Computed values

TiMo2Zr6N3 [C2/m]
functional: DFT (PBEsol)
average volume per atom: 16.3 A^3/atom

purple gold (AuAl2), -0.5% biaxial strain in the (111) plane
functional: PET-OMat-S (machine-learned potential)
lowest optical phonon frequency at Γ (imaginary shown as negative): 205.4 cm^-1

CaGa2S3Se [P1]
functional: SevenNet-l3i5 (machine-learned potential)
lowest optical phonon frequency at Γ (imaginary shown as negative): 78.72 cm^-1

tetragonal TiNb2Ni2Ru [I4/mmm, #139]
functional: hybrid DFT (HSE06)
formation enthalpy: -0.29 eV atom⁻¹

cubic VPt [Pm-3m, #221]
functional: OFR2
formation enthalpy: -0.27 eV atom⁻¹

hexagonal Re2Se3Te [P-6m2, #187]
functional: r²SCAN+rVV10
density of states N(E) averaged over approximately EF ± 0.4 eV: 0.794 states/eV per atom

cubic V3CrRu4 [Im-3m, #229]
functional: WC
density of states N(E) averaged over approximately EF ± 0.4 eV: 1.299 states/eV per atom
spin polarization around the Fermi energy: 23.84 %
maximum local spin moment: 2.249 Bohr magnetons

hexagonal Cu5Si [P-62m, #189], -2% uniaxial strain along [11-20]
functional: DFT (r2SCAN)
a: 4.421 Å
c lattice constant: 4.140 Å
crystal density: 8.339 g/cm3
mean nearest-neighbour distance: 2.483 Å
minimum distance from Cu to its nearest neighbors: 2.464 Å
d_max from Cu to its first coordination shell: 2.599 Å
experimental value: unstrained Cu5Si (cubic, P4332): density = 7.9 g/cm³

trigonal RbCdYF6 [P312, #149], on the lattice of RbCdBiF6
functional: hybrid DFT (HSE06)
calculated minimum direct band gap: 7.148 eV

monoclinic ZrTiTe4Br4 [C2, #5]
functional: MACE-MPA-0+D3(BJ) (machine-learned potential)
formation enthalpy: -1.00 eV atom⁻¹

monoclinic In3Se2S2 [C2/m, #12]
functional: hybrid DFT (HSE06)
formation enthalpy: -0.58 eV atom⁻¹

triclinic SrPb3Ga4O10 [P1, #1]
functional: DFT (PBEsol)
crystal density: 7.860 g/cm3
mean nearest-neighbour distance: 2.030 Å
a: 5.616 Å
unit-cell parameter b: 5.773 Å
c lattice constant: 8.488 Å
⟨d⟩ from the Sr site to its 7 NNs: 2.556 Å

tetragonal ZrGa2In [P4/mmm, #123]
functional: DFT-LDA
remark: without LO-TO splitting
highest Γ-point phonon frequency: 212 cm^-1

trigonal Zn2SeTe [P3m1, #156], at 2 GPa
functional: hybrid DFT (HSE06)
lowest optical phonon frequency at Γ (imaginary shown as negative): 28.02 cm^-1

tetragonal Cd2SnSiBi4 [I-42m, #121]
functional: DFT-LDA
remark: without LO-TO splitting
highest Γ-point phonon frequency: 301 cm^-1

rhombohedral KCd2BO3BrCl [R3, #146]
functional: DFT-LDA
calculated minimum direct band gap: 3.036 eV